Calculated properties

| Formula | Case | Method | Remark | Si 2p3/2 core ionization energy (relative to the vacuum level of the surface with no adsorbate, calibrated using one experimental peak) [eV] | Si 2p3/2 BE shift from the substrate signal [eV] |
|---|---|---|---|---|---|
| bare Si(100), with buckled dimers (p(2×2)) | surface Si atom (bonded to 3 Si, and to Cl of the adsorbate; 0.4 Å below the adsorbate-free surface's top heavy atom) beside intact adsorbed Si2Cl6, coverage 0.85 per nm² | HSE06 ΔSCF on r2SCAN+rVV10 geometries | its lab check passed, but had no case like this; at best metastable, as a reacted form is lower | 105.37 | 1.08 |